Simulation summary

MgLaZn2Cd (I-4m2, no. 119) by PET-OMat-S (machine-learned potential) → min. optical phonon freq. at Γ (imag. as negative) 82.97 cm⁻¹
Sr6PbO8 (Fm-3m) by MACE-MPA-0 (machine-learned potential) → formation energy -2.5 eV per atom